DFT results

PBEsol on HSE06 geometries gives Nb_Si in Si-I (charge 0, spin 1/2, about D2d symmetry, nucleus: Si with 4 Si at 2.35 to 2.36 Å, 4.5 Å from the atom with the most spin, mean of 4 alike) (remark: the isotropic part lacks core polarization) an isotropic ²⁹Si hyperfine parameter A_iso of 1.13 MHz and a ²⁹Si anisotropic HFCC A_aniso (A∥ = A_iso + 2A_aniso) of 0.18 MHz.